Task: estimate the rev-vdW-DF2 result for the reaction CCHCCHO* + O* → CCHCCO* + OH* on Ru(10-11) (remark: this method missed its lab check).
Answer: barrier height from the separately adsorbed reactants 1.83 eV

Task: estimate the r2SCAN+rVV10//rev-vdW-DF2 result for the reaction CH2CCH2* + O* → CH2CCH* + OH* on Mo(111) (remark: the same calculation in rev-vdW-DF2 missed its lab check).
Answer: barrier height from the separately adsorbed reactants 1.08 eV